Compound	Symmetry	Case	Method	Remark	Result
Sc2W2C3(001) surface	C2/m, No. 12	film 5.2 angstroms in thickness	DFT (LDA)	-	electronic density of states near the Fermi level (within about 0.2 eV) 0.583 states/eV per atom
MnFe2Ga	Fm-3m, No. 225	-	DFT-PBEsol	not the ground state	calculated band gap E_g 0.00 eV